Computed values

Compound	Space group	Case	Method	Remark	Result
4H-SiC	-	S_C-Be_Si pair, 4H polytype, charge +1, spin 1/2, on the hexagonal site of Si and the quasi-cubic site of C, about C1 symmetry, nucleus: Si with 4 C at 1.87 to 1.89 Å, 1.87 Å from the atom with the most spin, the higher in isotropic coupling's size of 2 such	PBEsol on HSE06 geometries	-	net spin on the atom (in its Voronoi cell) 0.006 electrons
HfO2	Pca21, #29	Y_Hf-Si_Hf pair, charge 0, spin 1/2, about C1 symmetry, nucleus: Si with 4 O at 1.67 to 1.71 Å, part of the defect, 2.77 Å from the atom with the most spin	HSE06	a lower, rearranged state exists; the electron may be partly the host's own	net spin on the atom (in its Voronoi cell) -0.002 electrons; net p spin on the atom (in its PAW sphere) -0.001 electrons; net d spin on the atom (in its PAW sphere) -0.001 electrons